{"formula": "the reaction SiH3OC(CH3)(CHC(CH3)(O))* → acac* + SiH3* on Co(0001)", "case": "acac: acetylacetonate", "xc": "RPBE//rev-vdW-DF2", "remark": "a lower, chelated state may have been missed; the path may rise further; it probably has a faster way to split; only an estimate, as no saddle converged; further bonds break past the saddle; the reactant is unbound in this method, so this means little; the top lies below the separated reactants or products", "activation barrier relative to the adsorbed reactant [eV]": -0.36}